Simulation summary

Task: estimate the r²SCAN result for AlNi2Mg3La3 [P-62m].
Answer: magnetic moment per atom 0.0 μ_B/atom